Simulation summary

* L12 MnPt3 in Pm-3m, (111) surface, 4.4 Å film: LDA magnetic moment per atom 1.1 μB/atom
* C38-type MnAlGe, (100) slab, 9.6 Å thick: LDA magnetic moment per atom 0.8 μB/atom